Simulation summary

At the transition-state theory on HSE06-D3(BJ)//r2SCAN+rVV10 level, the reaction [C6H4N3]* + RuO4 → [C6H4N3]O2RuO2* at a full inhibitor layer of benzotriazole (bound by benzotriazole + OH* → C6H4N3* + H2O; 2.1 per nm²) on amorphous SiO2 surface bearing 4.1 OH groups per nm² (1.45 nm² cell, gas at 10 Pa) (remark: not checked against measurements; one patch of a glass that a learned potential made; the product can fall back, so it assumes a further step that takes 1 s; the slab has a lower form; with estimated vibrations) shows a log10 of the net turnover frequency in s⁻¹ at 150 °C, neglecting competing reactions of -0.3, a log10 of the net turnover frequency in s⁻¹ at 250 °C, neglecting competing reactions of -0.2 and a log10 of the net turnover frequency in s⁻¹ at 350 °C, neglecting competing reactions of 0.0. According to transition-state theory on HSE06-D3(BJ)//r2SCAN+rVV10, the reaction O-H* + Ru(tmm)(CO)3 → O-Ru(CO)3(tmm·H)* (Ru(tmm)(CO)3 = tricarbonyl(trimethylenemethane)ruthenium) at a full inhibitor layer of (dimethylamino)trimethylsilane (bound by SiMe3(NMe2) + H* → SiC3H9* + C2H7N; 3.0 per nm²) on hydroxylated m-ZrO2(-111) surface (4.5 bridging OH/nm²) (1.33 nm² cell, gas at 10 Pa) (remark: not checked against measurements; from a constrained structure, not a true saddle; the final products' energy is unknown; with estimated vibrations) has a log10 of the net turnover frequency in s⁻¹ at 150 °C, neglecting competing reactions of -46.3, a log10 of the net turnover frequency in s⁻¹ at 250 °C, neglecting competing reactions of -37.5 and a log10 of the net turnover frequency in s⁻¹ at 350 °C, neglecting competing reactions of -31.6. According to transition-state theory on optB88-vdW//r2SCAN+rVV10, the reaction acetone → C3H5O* + H* (by C-H scission) on clean (111) facet of Cu (0.88 nm² cell, gas at 10 Pa) (remark: r2SCAN+rVV10 missed its lab check on sticking probabilities; assumes that the H is carried off) has a log10 of the net turnover frequency in s⁻¹ at 150 °C, neglecting competing reactions of -5.5, a log10 of the net turnover frequency in s⁻¹ at 250 °C, neglecting competing reactions of -4.4, a log10 of the net turnover frequency in s⁻¹ at 350 °C, neglecting competing reactions of -3.7 and a log10 of the net turnover frequency in s⁻¹ at 450 °C, neglecting competing reactions of -3.1. According to transition-state theory on optB88-vdW//r2SCAN+rVV10, the reaction HfCp(OMe)3 → C8H13HfO3* + H* (by C-H scission; HfCp(OMe)3 = (cyclopentadienyl)trimethoxohafnium) at a full inhibitor layer of aniline (bound by aniline → C6H6N* + ½ H2; 1.9 per nm²) on clean (0001) facet of Ru (1.57 nm² cell, gas at 10 Pa) (remark: not checked against measurements; assumes that the H is carried off; with estimated vibrations) has a log10 of the net turnover frequency in s⁻¹ at 150 °C, neglecting competing reactions of 0.0, a log10 of the net turnover frequency in s⁻¹ at 250 °C, neglecting competing reactions of -1.2 and a log10 of the net turnover frequency in s⁻¹ at 350 °C, neglecting competing reactions of -1.9. At the transition-state theory on r2SCAN+rVV10 level, the reaction O-H* + Ru(dmbd)(CO)3 → O-Ru(CO)3(dmbd·H)* (Ru(dmbd)(CO)3 = tricarbonyl(2,3-dimethylbutadiene)ruthenium) on a-MoO3 surface (4.1 OH nm⁻²) representing the native oxide of molybdenum (1.46 nm² cell, gas at 10 Pa) (remark: this method missed its lab check on sticking probabilities; a lower path may exist; a structure isn't fully relaxed; an electron probably moves on adsorption; one patch of a glass that a learned potential made; the path was followed in a higher electronic state; the product can fall back, so it assumes a further step that takes 1 s) shows a log10 of the net turnover frequency in s⁻¹ at 150 °C, neglecting competing reactions of -1.9, a log10 of the net turnover frequency in s⁻¹ at 250 °C, neglecting competing reactions of -4.3, a log10 of the net turnover frequency in s⁻¹ at 350 °C, neglecting competing reactions of -6.0 and a log10 of the net turnover frequency in s⁻¹ at 450 °C, neglecting competing reactions of -7.2. At the transition-state theory on HSE06-D3(BJ)//r2SCAN+rVV10 level, the reaction [CHO2]* + MoO2Cl2 → Cl* + [CHO2]MoO2Cl* at a full inhibitor layer of HCOOH (bound by HCOOH + OH* → CHO2* + H2O; 4.5 per nm²) on amorphous Al2O3 surface bearing 7.2 OH groups per nm² (1.11 nm² cell, gas at 10 Pa) (remark: not checked against measurements; an unconfirmed saddle; one patch of a glass that a learned potential made; other bonds change too; the product can fall back, so it assumes a further step that takes 1 s; the slab has a lower form; with estimated vibrations) shows a log10 of the net turnover frequency in s⁻¹ at 250 °C, neglecting competing reactions of -8.0, a log10 of the net turnover frequency in s⁻¹ at 400 °C, neglecting competing reactions of -9.4 and a log10 of the net turnover frequency in s⁻¹ at 550 °C, neglecting competing reactions of -10.2. At the transition-state theory on rev-vdW-DF2//r2SCAN+rVV10 level, the reaction Hf(NMe2)4 → HfC8H24N4(H)* (in which the surface's O-H bond parts, with what it took from the surface in brackets; Hf(NMe2)4 = tetrakis(dimethylamido)hafnium) at a full inhibitor layer of pyrrole (bound by pyrrole + OH* → C4H4N* + H2O; 3.3 per nm²), less one molecule per cell, on amorphous HfO2 with 6.7 OH per nm² (1.19 nm² cell, gas at 10 Pa) (remark: not checked against measurements; a product has no bond to the surface, and might desorb; from a constrained structure, not a true saddle; one patch of a glass that a learned potential made; the product can fall back, so it assumes a further step that takes 1 s; with estimated vibrations) shows a log10 of the net turnover frequency in s⁻¹ at 150 °C, neglecting competing reactions of -3.2, a log10 of the net turnover frequency in s⁻¹ at 250 °C, neglecting competing reactions of -6.5 and a log10 of the net turnover frequency in s⁻¹ at 350 °C, neglecting competing reactions of -8.8. At the transition-state theory on HSE06-D3(BJ)//r2SCAN+rVV10 level, the reaction [C2H2N3]* + Ru(EtCp)2 → EtCp* + [C2H2N3]Ru(EtCp) (Ru(EtCp)2 = bis(ethylcyclopentadienyl)ruthenium) at a full inhibitor layer of 1,2,4-triazole (bound by triazole + NH2* → C2H2N3* + NH3; 3.4 per nm²) on a-Si3N4 with an areal density of 4.3 per nm² for NH2 and 4.3 per nm² for NH (1.16 nm² cell, gas at 10 Pa) (remark: not checked against measurements; from a constrained structure, not a true saddle; its edge-sharing tetrahedra may be unusually reactive; one patch of a glass that a learned potential made; the final products' energy is unknown; the slab has a lower form; with estimated vibrations) shows a log10 of the net turnover frequency in s⁻¹ at 150 °C, neglecting competing reactions of -54.4, a log10 of the net turnover frequency in s⁻¹ at 250 °C, neglecting competing reactions of -44.3 and a log10 of the net turnover frequency in s⁻¹ at 350 °C, neglecting competing reactions of -37.4. According to transition-state theory on r2SCAN+rVV10, the reaction HfCp(NMe2)3 → Hf(C5H5)(NMe2)2* + NMe2* (HfCp(NMe2)3 = (cyclopentadienyl)tris(dimethylamido)hafnium) at a full inhibitor layer of butanethiol (bound by BuSH → C4H9* + S* + ½ H2; 2.7 per nm²) on clean (110) facet of W (1.48 nm² cell, gas at 10 Pa) (remark: not checked against measurements; an unconfirmed saddle; the inhibitors move aside, over an unknown barrier; the product can fall back, so it assumes a further step that takes 1 s; with estimated vibrations) has a log10 of the net turnover frequency in s⁻¹ at 150 °C, neglecting competing reactions of -25.3, a log10 of the net turnover frequency in s⁻¹ at 250 °C, neglecting competing reactions of -24.3 and a log10 of the net turnover frequency in s⁻¹ at 350 °C, neglecting competing reactions of -23.6. According to transition-state theory on optB88-vdW//r2SCAN+rVV10, the reaction O-H* + TiCl4 → O-TiCl3* + HCl on TiN(111) terminated by a full O overlayer where the next N plane would sit, with one H per three O (0.93 nm² cell, gas at 10 Pa) (remark: r2SCAN+rVV10 missed its lab check on sticking probabilities; a structure isn't fully relaxed) has a log10 of the net turnover frequency in s⁻¹ at 150 °C, neglecting competing reactions of 4.2, a log10 of the net turnover frequency in s⁻¹ at 250 °C, neglecting competing reactions of 4.0, a log10 of the net turnover frequency in s⁻¹ at 350 °C, neglecting competing reactions of 3.6 and a log10 of the net turnover frequency in s⁻¹ at 450 °C, neglecting competing reactions of 3.2. At the transition-state theory on rev-vdW-DF2//r2SCAN+rVV10 level, the reaction MoCl5 → MoCl4* + Cl* on a-WO3 surface (4.1 OH nm⁻²) representing the native oxide of tungsten (1.46 nm² cell, gas at 10 Pa) (remark: this method missed its lab check on sticking probabilities; one patch of a glass that a learned potential made; the product can fall back, so it assumes a further step that takes 1 s; the saddle may be that of another motion; with estimated vibrations) shows a log10 of the net turnover frequency in s⁻¹ at 150 °C, neglecting competing reactions of -3.9, a log10 of the net turnover frequency in s⁻¹ at 250 °C, neglecting competing reactions of -5.7, a log10 of the net turnover frequency in s⁻¹ at 350 °C, neglecting competing reactions of -7.0 and a log10 of the net turnover frequency in s⁻¹ at 450 °C, neglecting competing reactions of -7.9. At the transition-state theory on optB88-vdW//r2SCAN+rVV10 level, the reaction MoO2Cl2 → MoO2Cl* + Cl* at a full inhibitor layer of 1,2,4-triazole (bound by triazole → C2H3N3*; 2.6 per nm²) on clean (110) facet of Mo (1.54 nm² cell, gas at 10 Pa) (remark: not checked against measurements; the product can fall back, so it assumes a further step that takes 1 s; with estimated vibrations) shows a log10 of the net turnover frequency in s⁻¹ at 250 °C, neglecting competing reactions of -0.2, a log10 of the net turnover frequency in s⁻¹ at 400 °C, neglecting competing reactions of 0.7 and a log10 of the net turnover frequency in s⁻¹ at 550 °C, neglecting competing reactions of 0.5. According to transition-state theory on rev-vdW-DF2//r2SCAN+rVV10, the reaction O-H* + butanal → O-(butanal·H)* on amorphous TiO2 with 4.1 OH per nm² (1.46 nm² cell, gas at 10 Pa) (remark: this method missed its lab check on sticking probabilities; one patch of a glass that a learned potential made; the product can fall back, so it assumes a further step that takes 1 s) has a log10 of the net turnover frequency in s⁻¹ at 150 °C, neglecting competing reactions of -6.5, a log10 of the net turnover frequency in s⁻¹ at 250 °C, neglecting competing reactions of -8.0, a log10 of the net turnover frequency in s⁻¹ at 350 °C, neglecting competing reactions of -9.0 and a log10 of the net turnover frequency in s⁻¹ at 450 °C, neglecting competing reactions of -9.7. At the transition-state theory on r2SCAN+rVV10 level, the reaction N-H* + Mo(NtBu)2(NMe2)2 → N-Mo(NtBu)2(NMe2)* + HNMe2 (Mo(NtBu)2(NMe2)2 = bis(tert-butylimido)bis(dimethylamido)molybdenum) on AlN(0001), with NH2 on three in four of the top Al atoms and NH3 on the rest (1.00 nm² cell, gas at 10 Pa) (remark: this method missed its lab check on sticking probabilities; a lower path may exist; crowded by its periodic images; the polar slab has an unscreened field) shows a log10 of the net turnover frequency in s⁻¹ at 150 °C, neglecting competing reactions of -9.7, a log10 of the net turnover frequency in s⁻¹ at 250 °C, neglecting competing reactions of -8.9, a log10 of the net turnover frequency in s⁻¹ at 350 °C, neglecting competing reactions of -8.4 and a log10 of the net turnover frequency in s⁻¹ at 450 °C, neglecting competing reactions of -8.0.